First-principles data

r²SCAN predicts that InPd2Th2 (P4/mbm) has an energy of formation of -0.84 eV/atom.